DFT results

crystal  symmetry  case  theory  result
MoPdPt  Cmmm  1 + 1 superlattice  r2SCAN meta-GGA  bulk modulus B 243 GPa
Ca2Pd4SnGeSi2  P4mm  m/n superlattice, m = 1, n = 1  DFT (PBEsol)  ΔE_f -0.77 eV per atom